Task: estimate the r²SCAN+U result for FeSb3P6O24 (space group R3, No. 146).
Answer: magnetisation 0.13 T

Q: What does DFT-r2SCAN give for Ni2Co (space group I41/amd, No. 141)?
A: The net moment is 1.1 μB/atom.

Task: estimate the DFT-r2SCAN result for Co2RhPt (space group P4/mmm).
Answer: energy of formation -0.1 eV/atom

Q: What does DFT-r2SCAN give for Ag2Pd3Sr8 (space group Cmmm, No. 65)?
A: The colour CIELAB (L*) is 82, the colour CIELAB (a*) is -2, the colour CIELAB (b*) is 11 and the colour CIELAB (C*) is 11.

Q: What does r²SCAN + spin-orbit coupling give for Zn2Mn(PO4)2 (space group P21/c)?
A: The magnetic anisotropy constant is 0.034 MJ/m³ and the magnetic anisotropy energy is 0.035 meV per magnetic atom.

Q: What does r²SCAN+U give for SrCoNbO5 (space group C2/c)?
A: The nearest neighbours (Co–O) is 1.85 Å, the nearest neighbours (Nb–O) is 1.96 Å and the nearest neighbours (Sr–O) is 2.49 Å.

Task: estimate the r²SCAN+rVV10 result for CrBeCsSe3 (space group Cmcm, No. 63).
Answer: electron density of states mass 3.5 m_e, effective density of conduction states at 300 K 1.6e+20 per cm³, distance to the next conduction band of its spin 0.40 eV, hole mass 0.77 m_e, hole density of states mass 1.6 m_e and effective density of valence states at 300 K 5.3e+19 per cm³

Task: estimate the r²SCAN+rVV10 result for C10H8I2N2Pd (space group C2/c, No. 15).
Answer: mean Bader charge (N) -1.27 e, mean Bader charge (H) 0.10 e, mean Bader charge (Pd) 0.49 e, mean Bader charge (C) 0.19 e and mean Bader charge (I) -0.35 e

Task: estimate the r²SCAN+rVV10 result for NpRbCsBr6 (space group P-31c, No. 163).
Answer: hole mass (in the ab plane) 21 m_e and hole mass (along c) 3.6 m_e

Q: What does r²SCAN + spin-orbit coupling give for Ba4Lu6O13 (space group Iba2)?
A: The valence spin splitting is 7 meV, the valence spin splitting coefficient α is 0.17 eV Å and the conduction spin splitting is 0.00 meV.

Q: What does r²SCAN+rVV10 give for Ba6As3P (space group P21/c, No. 14)?
A: The electron density of states mass is 0.27 m_e, the effective density of conduction states at 300 K is 3.6e+18 per cm³, the distance to the next conduction band is 0.71 eV, the hole mass is 1.8 m_e, the hole density of states mass is 1.8 m_e and the effective density of valence states at 300 K is 6.1e+19 per cm³.

Task: estimate the DFT-r2SCAN result for CeMgTcN3 (space group P21/m).
Answer: energy of formation -1.0 eV/atom

Task: estimate the r²SCAN+rVV10 result for C7H13ClOPdS (space group P-1, No. 2).
Answer: elastic constant (C11) 22.9 GPa, elastic constant (C12) 6.3 GPa, elastic constant (C13) 10.9 GPa, elastic constant (C22) 26.6 GPa, elastic constant (C23) 9.9 GPa and elastic constant (C33) 26.2 GPa

Q: What does r²SCAN+U give for Fe3TiP6O24 (space group R3, No. 146)?
A: The resistivity times mean free path along worst axis is 501 ×10⁻¹⁶ Ω m² and the spin polarisation of current is -100 %.

Task: estimate the r²SCAN+rVV10 result for C16H12Cl2O2S (space group P-1, No. 2).
Answer: electrons per atom (filled shells, C 2p) 2.8, band centre from the valence band top (filled shells, C 2p) -5.10 eV, electrons per atom (filled shells, H 1s) 0.7, band centre from the valence band top (filled shells, H 1s) -5.77 eV, electrons per atom (filled shells, O 2p) 4.5 and band centre from the valence band top (filled shells, O 2p) -4.22 eV

Task: estimate the DFT-r2SCAN result for Y3C (space group R-3m, No. 166).
Answer: energy of formation -0.3 eV/atom